First-principles data

r2SCAN-D4/SMD//B3LYP-D4 gives the reaction of H₃O⁺(aq) with the Sc₂O₃ model cluster Sc(OH)₂(H₂O)-OSc(OH)₂(H₂O) that hydrolyzes the Sc–O bond (explicit solvation by 3 extra waters, 1 molar etchant, hydrolytic mechanism) (remark: this method missed its lab check; the metal has fewer neighbors than in many solids, so may react far more easily than its film; the metal may hold too few waters; ωB97M-V's barriers on metals are below measured ones; forms with a further bridge, which can be much lower, were left out) an overall free-energy barrier ΔG‡ (25 °C, largest climb from the reactants or any earlier minimum) of 53.6 kJ/mol and a log₁₀(k_TST/s⁻¹) per bond (25 °C, [etchant] = 1 M) of 3.4.
collision-limit rate theory on ωB97M-V//ωB97X-D3(BJ) gives the gas-phase ligand-exchange reaction RhH(CO)₄ + AlCl₃ → RhCl(CO)₄ + AlHCl₂ (remark: not checked against measurements; no saddle was found, and the real rate may be far lower) a log10 of an upper limit on the rate constant (cm³ molecule⁻¹ s⁻¹) at 100 °C in the high-pressure limit of -28.4, a log10 of an upper limit on the rate constant (cm³ molecule⁻¹ s⁻¹) at 200 °C in the high-pressure limit of -24.2, a log10 of an upper limit on the rate constant (cm³ molecule⁻¹ s⁻¹) at 300 °C in the high-pressure limit of -21.5 and a log10 of an upper limit on the rate constant (cm³ molecule⁻¹ s⁻¹) at 400 °C in the high-pressure limit of -19.6.
r2SCAN with spin–orbit coupling + Boltzmann transport with a constant relaxation time gives WC-type NbN (space group P-6m2) (r2SCAN structure) (remark: the same calculation in r2SCAN missed its lab check on Hall coefficients for a constant mean free path) a normal Hall coefficient at 295 K (low field along a, negative for n-type conduction) of 139 ×10⁻¹⁰ m³/C, a R_H (ordinary, B → 0, B ∥ c, T = 295 K, negative if electron-like) of 85.8 ×10⁻¹⁰ m³/C and a low-field ordinary Hall constant at 295 K, averaged over field directions (positive if hole-like) of 121 ×10⁻¹⁰ m³/C.
rev-vdW-DF2 gives the reaction Ni(CH2CHCH2)(Cp)* → Ni(CH2CHCH2)* + (Cp)* on Ni(111) (remark: this method puts whole depositions too far uphill) a reaction energy with each species adsorbed separately of -1.50 eV.
r2SCAN with spin–orbit coupling + Boltzmann transport with a constant relaxation time gives weberite-type Ag₂Te₂O₇ (relaxed using the r2SCAN functional, a the shortest axis and b the longest) (remark: the same calculation in r2SCAN missed its lab check on Hall coefficients for a constant mean free path; its Fermi surface is small, so slight doping could change this greatly; it has a gap, or nearly one, in some functional, so may be no metal; so anisotropic that a polycrystal's value can lie far from the mean) a normal Hall coefficient at 295 K (low field along a, negative for n-type conduction) of -475 ×10⁻¹⁰ m³/C, a low-field ordinary Hall constant at 295 K for a field applied along the b direction (positive if hole-like) of -446 ×10⁻¹⁰ m³/C, a R_H (ordinary, B → 0, B ∥ c, T = 295 K, negative if electron-like) of -390 ×10⁻¹⁰ m³/C and a low-field ordinary Hall constant at 295 K, averaged over field directions (positive if hole-like) of -437 ×10⁻¹⁰ m³/C.
r²SCAN predicts that the B_Si defect in beta-silicon nitride (lowest-energy configuration for each charge state) (remark: not checked against measurements) has a (0/-) level relative to the valence band maximum of 0.34 eV, a pressure derivative of the (0/-1) level position above the valence-band maximum of -2 meV/GPa and a d[E_C − ε(0/-1)]/dP of 16 meV/GPa.
rev-vdW-DF2//r2SCAN+rVV10 predicts that the reaction [C2H2N3]* + HfCp(NMe2)3 → NMe2* + [C2H2N3]Hf(C5H5)(NMe2)2 (HfCp(NMe2)3 = (cyclopentadienyl)tris(dimethylamido)hafnium) at a full inhibitor layer of 1,2,4-triazole (bound by triazole + OH* → C2H2N3* + H2O; 3.4 per nm²) on a-SiO₂ with a surface OH coverage of 4.1 per nm² (A = 1.45 nm² per cell) (remark: not checked against measurements; a higher saddle may lie on the way; an unconfirmed saddle; one patch of a glass that a learned potential made; the slab has a lower form) has a saddle-point energy relative to the isolated reactants of -0.41 eV and an activation barrier relative to the adsorbed state of 0.37 eV.
r2SCAN+rVV10//rev-vdW-DF2 predicts that the loss of one H atom from adsorbed CH₃CH to the Al/Ir-terminated IrAl(110) surface, leaving CH₃C* and H* (remark: not checked against measurements) has a reaction energy with each species adsorbed separately of -0.58 eV.